With r²SCAN, we obtain for W2Fe3Co (space group P63/mmc) an avg. Im ε_inter for λ from 800 to 2500 nm of 53. With r²SCAN+U, we obtain for NaNpI6 (space group R-3) a net spin moment of 0.00 μB/atom. With r²SCAN, we obtain for Rh2InGe (space group Pmmn) an electronic DOS at the Fermi energy of 0.35 per eV per atom. Calculations on AgMoTeO6 (space group P-31c) with r²SCAN shifted to the HSE06 gap yield a n∞ of 2.52, an optical permittivity ε_opt of 6.34, a refractive index at 589 nm of 3.03, a long-wavelength birefringence of 0.534, a birefringence at 589 nm of 1.492 and a direct-transition absorption onset at α = 1 × 10⁴ cm⁻¹ of 1.71 eV. Calculations on Sr2In3Ge2 (space group C2/m) with r²SCAN yield a volume-normalized absorption cross section of a small nanosphere in water (400–700 nm) of 17 μm²/μm³ and a volume-normalized absorption cross section of a small nanosphere in water (700–1350 nm) of 4.7 μm²/μm³. Calculations on AgHf4N3 (space group R-3m) with r²SCAN yield an imaginary part of the interband dielectric function at 0.5 eV of 80, an imaginary part of the interband dielectric function at 0.75 eV of 102, an imaginary part of the interband dielectric function at 1 eV of 59, an imaginary part of the interband dielectric function at 1.25 eV of 33, an imaginary part of the interband dielectric function at 1.5 eV of 26 and an imaginary part of the interband dielectric function at 2 eV of 17. With r²SCAN, we obtain for Sc2IrPd3Si4 (space group P-4m2) a PDOS(EF) of scandium 3d orbitals per eV per atom of Sc of 0.80, a PDOS(EF) of palladium 4d orbitals per eV per atom of Pd of 0.14, a PDOS(EF) of iridium 5d orbitals per eV per atom of Ir of 0.34 and a PDOS(EF) of silicon 3p orbitals per eV per atom of Si of 0.25. Calculations on beta-W with r²SCAN yield an average net Bader charge per W atom of 0.00 e. Calculations on Li4Y3ScS8 (space group R-3m) with r²SCAN yield a me* (DOS) of 0.65 m0, an effective density of states in the conduction band at 300 K of 1.3e+19 per cm³, a spacing of the two lowest CBs of 0.07 eV, a hole effective mass of 0.96 m0, a hole DOS effective mass of 2.8 m0 and a Nv at 300 K of 1.2e+20 per cm³. Calculations on Ca3CuSi3 (space group C2/m) with r²SCAN yield an electron occupation of the 3d subshell per copper atom of 9.8, a mean energy of the filled copper 3d states measured from the Fermi level of -3.11 eV, an electron occupation of the 3p subshell per silicon atom of 3.7 and a mean energy of the filled silicon 3p states measured from the Fermi level of -2.34 eV. Calculations on Yb5Ru19P12 (space group P-62m) with r²SCAN yield a mean energy of the filled phosphorus 3p states measured from the Fermi level of -5.09 eV. Calculations on Y3Au2Zn9 (space group Immm) with r²SCAN yield an electronic DOS at the Fermi energy of 0.38 per eV per atom. Calculations on ErRh4B4 (space group P42/nmc) with r²SCAN yield a reflectance at 450 nm of 53 %, a reflectance at 550 nm of 51 %, a reflectance at 633 nm of 54 % and a reflectance at 650 nm of 55 %. Calculations on Mg2Ni3Sn (space group P63/mmc) with r²SCAN yield a Fermi-level DOS including spin-orbit effects of 0.44 per eV per atom. Calculations on CsRbCu2Se2 (space group P21/m) with HSE yield a calculated smallest valence-to-conduction band separation at the same k-point of 2.62 eV and a calculated band-gap energy (incl. SOC) of 2.60 eV. With r²SCAN, we obtain for CaNiSb (space group I41md) an imaginary part of the interband dielectric function at 3 eV of 4.0 and an imaginary part of the interband dielectric function at 5 eV of 6.9. With r²SCAN, we obtain for W2Co3Rh3 (space group Pm) an average net Bader charge per W atom of 0.93 e, an average net Bader charge per Co atom of -0.01 e and an average net Bader charge per Rh atom of -0.61 e. With r²SCAN, we obtain for Ni6Zn2C (space group P4/mmm) a heat of formation of -0.11 eV atom⁻¹. Calculations on ZnInGaTe2Se2 (space group P1) with r²SCAN+rVV10 yield an energy above the convex hull of 28 meV atom⁻¹, a crystal binding energy relative to isolated atoms of 3.13 eV atom⁻¹, a D_calc of 5.48 g/cm³ and a formation energy with SOC of -0.584 eV atom⁻¹. Calculations on NiVTe2 (space group Cmce) with r²SCAN+rVV10 yield an electron occupation of the 5p subshell per tellurium atom of 4.3 and a mean energy of the filled tellurium 5p states measured from the Fermi level of -3.56 eV. With HSE, we obtain for Fr2NiCl4 (space group I4/mmm) a calculated smallest valence-to-conduction band separation at the same k-point of 4.17 eV and a calculated band-gap energy (incl. SOC) of 4.02 eV. With r²SCAN, we obtain for Ca2Ni3IrSb4 (space group P-4m2) a Fermi-level DOS including spin-orbit effects of 0.61 per eV per atom. Calculations on Pt2CuAu6 (space group C2/m) with r²SCAN yield a real part ε1 of the complex permittivity for 633 nm light of -8.7 and an imaginary part of the dielectric function at 633 nm of 17. With HSE, we obtain for YAgSe2 (space group P-3m1) a calculated smallest valence-to-conduction band separation at the same k-point of 2.41 eV, a calculated band-gap energy (incl. SOC) of 1.81 eV and a calculated smallest direct gap including spin–orbit coupling (SOC) of 2.35 eV.